DFT results

Task: estimate the r2SCAN+rVV10 result for tetragonal CdSb₂ (space group I4₁22).
Answer: nearest neighbours (Sb–Sb) 2.83 Å and nearest neighbours (Cd–Sb) 2.90 Å

Q: What does r²SCAN give for MgNi2Ga2 (space group P-3m1)?
A: The nearest neighbours (Ni–Ga) is 2.38 Å and the nearest neighbours (Mg–Ni) is 2.51 Å.

Q: What does r2SCAN+rVV10 give for rhombohedral HgPuI₂ (space group R3m)?
A: The nearest neighbours (Pu–I) is 3.15 Å and the nearest neighbours (Hg–I) is 3.84 Å.

Task: estimate the r²SCAN result for KPdF5 (space group C2/c).
Answer: nearest neighbours (Pd–F) 1.90 Å and nearest neighbours (K–F) 2.67 Å

Q: What does r2SCAN+rVV10 give for trigonal HgSb₂I₆ (space group P3̄1m)?
A: The nearest neighbours (Sb–I) is 3.04 Å and the nearest neighbours (Hg–I) is 3.54 Å.

Q: What does r2SCAN+rVV10 give for orthorhombic gold diantimonide (space group Cmcm)?
A: The nearest neighbours (Au–Sb) is 2.74 Å.

Task: estimate the r2SCAN+U result for triclinic LiTi₈O₁₆ (space group P1).
Answer: nearest neighbours (Li–O) 1.84 Å and nearest neighbours (Ti–O) 1.85 Å

Task: estimate the r2SCAN+rVV10 result for hexagonal ordered W₀.₂₅Mo₀.₇₅Te₀.₅Se₁.₅ (space group P6̄m2).
Answer: nearest neighbours (Mo–Se) 2.54 Å, nearest neighbours (W–Se) 2.54 Å and nearest neighbours (Mo–Te) 2.69 Å